crystal, case, theory, remark, result
α-quartz SiO2(0001) surface with 9.7 F atoms/nm², "etch step (*O)SiF3 + ClF3(g) → *OClF2 + SiF4(g) (ClF3 breaking the last Si-O back bond; once the site has reacted with 1 HF), computational cell spanning 1.44 nm² in the surface plane", r2SCAN+rVV10, not checked against measurements; a better way to the gas may need less, desorption energy of the gas-phase product 0.37 eV
β-Si3N4(0001) with 6.0 NH2 and 6.0 NH per nm², "reaction N-H* + Mg(EtCp)2 → N-Mg(EtCp)* + EtCpH (first ligand exchange), 1.50 nm² cell", rev-vdW-DF2//r2SCAN+rVV10, not checked against measurements; includes a rearrangement after desorption, gaseous product desorption energy -0.06 eV